β-Ga2O3 (C2/m, #12), Ni_i defect, defect conc. 1E20/cm3, q = +2, 2 unpaired e⁻, excl. free-carrier scattering by r2SCAN + T-matrix and Boltzmann transport (remark: this method missed its lab check on dopants that give free carriers; the defect's scattering is probably a little low; leaves out scattering by the defect's spin or reorientation; the longest shear waves are probably too slow) -> mean phonon-defect scattering rate (1 THz) 0.86 ns⁻¹
AlN, Cr_Al defect, defect conc. 1E20/cm3, q = -1, 4 unpaired e⁻, excl. free-carrier scattering by r2SCAN + T-matrix and Boltzmann transport (remark: this method missed its lab check on dopants that give free carriers; the defect's scattering is probably a little low; leaves out scattering by the defect's spin or reorientation) -> mean phonon-defect scattering rate (2 THz) 2.4 ns⁻¹, mean phonon-defect scattering rate (3 THz) 120 ns⁻¹, mean phonon-defect scattering rate (4 THz) 110 ns⁻¹, mean phonon-defect scattering rate (6 THz) 98 ns⁻¹, mean phonon-defect scattering rate (8 THz) 92 ns⁻¹, mean phonon-defect scattering rate (12 THz) 110 ns⁻¹
Ge, Ir_Ge defect, q = -1, n_def = 1 × 10²⁰ cm⁻³, no scattering by free carriers by PBEsol (partly with r2SCAN force constants) + T-matrix and Boltzmann transport (remark: the same calculation in r2SCAN missed its lab check on dopants that give free carriers; rough, as its electronic state depends on the k-points; the host's gap nearly or wholly closes in this functional; the force constants are rough; sensitive to a small gap between the defect's levels) -> mean phonon-defect scattering rate (0.5 THz) 7.2 ns⁻¹, mean phonon-defect scattering rate (1 THz) 45 ns⁻¹, mean phonon-defect scattering rate (1.5 THz) 54 ns⁻¹, mean phonon-defect scattering rate (2 THz) 75 ns⁻¹, mean phonon-defect scattering rate (3 THz) 63 ns⁻¹, mean phonon-defect scattering rate (4 THz) 26 ns⁻¹
AsGa, Hf_Ga defect, charge state q = 0, spin S = 1/2, defect density 1×10²⁰ cm⁻³ by HSE06 (partly with r2SCAN force constants) + T-matrix and Boltzmann transport (remark: the same calculation in r2SCAN missed its lab check; leaves out scattering by the defect's spin or reorientation; from a small supercell, whose images affect the defect strongly; the force constants are rough) -> mean phonon-defect scattering rate (0.5 THz) 0.15 ns⁻¹, mean phonon-defect scattering rate (1 THz) 3.1 ns⁻¹, mean phonon-defect scattering rate (1.5 THz) 80 ns⁻¹, mean phonon-defect scattering rate (2 THz) 94 ns⁻¹, mean phonon-defect scattering rate (3 THz) 53 ns⁻¹, mean phonon-defect scattering rate (4 THz) 7.4 ns⁻¹